crystal  space group  system  method  remark  Al 2p core-level shift relative to the perfect crystal [eV]  initial-state component of the aluminum 2p XPS chemical shift, referenced to the defect-free host [eV]  final-state contribution to the Al 2p core-level shift relative to the perfect crystal [eV]
wurtzite aluminum nitride  P63mc  sulfur–vacancy complex (S_N–V_N), charge -2, atom: Al with 2 N at 2.07 to 2.11 Å, 1 S at 2.34 Å and 3 Al at 2.38 to 2.66 Å, 1.4 Å from the defect  r²SCAN ΔSCF  such values missed their lab check, which had only other elements  -2.81  -1.97  -0.84
rhombohedral lanthanum aluminate  R-3c  zinc-for-aluminum substitution (Zn_Al), charge -1, atom: Al with 6 O at 1.83 to 1.92 Å, 3.8 Å from the defect  r²SCAN ΔSCF  such values missed their lab check, which had only other elements  -0.28  -0.25  -0.03